Calculated properties

crystal	symmetry	theory	result
InHfMn<sub>2</sub>	#225	DFT-r2SCAN	largest site-resolved magnetic moment 3.55 μB; saturation magnetisation μ_0M_s 1.02 T; absolute value of the spin polarization at E<sub>F</sub> 34 %; ferromagnetic stabilization energy relative to the lowest competing magnetic order 56 meV per magnetic atom
Nb<sub>2</sub>Cs<sub>5</sub>S<sub>4</sub>Cl<sub>9</sub>	#71	r2SCAN+rVV10	compression modulus 19 GPa
Pt<sub>2</sub>CoO<sub>3</sub>	#5	r2SCAN+U	shear modulus 75.6 GPa; E 203 GPa
guanajuatite (Bi<sub>2</sub>Se<sub>3</sub>)	-	r2SCAN+rVV10	Bi s character of the valence band edge 6 %
WXeOF<sub>6</sub>	#1	r2SCAN+D4	volume 17.8 Å3/atom
Sr3Ga2Sn2	Immm	DFT-r2SCAN	heat of formation -0.72 eV per atom
CrRuO4	I41md	r2SCAN+U	largest site-resolved magnetic moment 2.22 μB; saturation magnetisation μ_0M_s 0.00 T; absolute value of the spin polarization at E<sub>F</sub> 100 %
TiO<sub>2</sub>H	#160	DFT-r2SCAN	volume 9.4 Å3/atom
SnZnTb	#186	DFT-r2SCAN	heat of formation -0.61 eV per atom
RbSc2F7	Cmmm	r2SCAN+rVV10	volume 14.1 Å3/atom
NiScSi<sub>2</sub>	#63	DFT-r2SCAN	theoretical density 4.72 g cm⁻³; ΔE vs. competing phases 97 meV per atom; cohesive energy 5.18 eV per atom; D(E<sub>F</sub>) 0.60 per eV per atom
Pt<sub>3</sub>Sr<sub>2</sub>Li	#166	rev-vdW-DF2	volume 19.8 Å3/atom
Pt<sub>2</sub>ScY	#59	DFT-r2SCAN	heat of formation -1.30 eV per atom
As<sub>2</sub>SeS<sub>2</sub>	#9	r2SCAN+rVV10	theoretical density 3.63 g cm⁻³; cohesive energy 3.13 eV per atom
CrGeF7	Imma	r2SCAN+U+rVV10	largest site-resolved magnetic moment 2.40 μB; saturation magnetisation μ_0M_s 0.00 T; ferromagnetic stabilization energy relative to the lowest competing magnetic order -2 meV per magnetic atom
Bi<sub>2</sub>Ba<sub>3</sub>Si<sub>3</sub>O<sub>12</sub>	#11	HSEsol	net spin moment 0.00 μB per atom
BeTiN2	Pna21	DFT-PBE	heat of formation -1.20 eV per atom
Te2SO7	Pmn21	r2SCAN+D4	heat of formation -1.25 eV per atom
BiNaTe<sub>2</sub>	#166	HSEsol	heat of formation -0.60 eV per atom
Ca4Y2Mg3Al9	R-3m	DFT-r2SCAN	theoretical density 2.73 g cm⁻³; ΔE vs. competing phases 48 meV per atom; cohesive energy 3.33 eV per atom; D(E<sub>F</sub>) 0.49 per eV per atom
ThCuRbS<sub>3</sub>	#62	DFT-r2SCAN	net spin moment 0.00 μB per atom
NbAu<sub>3</sub>Te<sub>4</sub>	#215	DFT-HSE06	calculated smallest direct gap 1.76 eV
OsKO<sub>4</sub>	#88	r2SCAN+rVV10	volume 16.3 Å3/atom
MnCoZnTe<sub>3</sub>	#44	DFT-r2SCAN	largest site-resolved magnetic moment 4.32 μB; saturation magnetisation μ_0M_s 0.00 T; ferromagnetic stabilization energy relative to the lowest competing magnetic order -131 meV per magnetic atom